Computed values

r2SCAN gives ThNCl (thorium nitride chloride) (#129) a phononic thermal conductivity κ_ph parallel to the crystallographic a axis at 300 K from the BTE at the r2SCAN level of 11.01 W m-1 K-1, a b-axis lattice thermal conductivity at 300 K from the Boltzmann transport equation with r2SCAN of 11.01 W m-1 K-1, a lattice thermal conductivity along the c axis at 300 K (BTE, r2SCAN) of 1.82 W m-1 K-1, a mean free path above which phonons carry half of the heat at 300 K (Boltzmann transport, r²SCAN) of 14.7 nm, an average LTC at 300 K excluding isotope scattering, from r2SCAN Boltzmann transport calculations of 8.02 W m-1 K-1 and a 4-phonon to total scattering rate ratio for heat-carrying modes (phonon BTE, r2SCAN, 300 K) of 10.2 %.